Compound  Space group  Case  Theory  Volume [Å³/atom]
GaBN$_2$  P-4m2  uniaxially strained by +1% along [110]  HSE06  8.4